[r2SCAN with a full core hole] amorphous phase of InGaZnO₄ (270 K/ps quench), O atom (neighbours Ga at 1.82 Å (which has 4 O), In at 2.10 Å (5 O), In at 2.45 Å (6 O)), quenched structure 4 without defects, reorganized into a lower-energy form, spectrum broadened by 1 eV, energy scale aligned using the measured ZnO peak (remark: not checked against measurements; a learned potential made the glass): peak cross-section of the O K-edge absorption (1st of 4 peaks) = 0.76 Mb, peak cross-section of the O K-edge absorption (2nd of 4 peaks) = 0.80 Mb, peak cross-section of the O K-edge absorption (3rd of 4 peaks) = 0.83 Mb, peak cross-section of the O K-edge absorption (4th of 4 peaks) = 0.37 Mb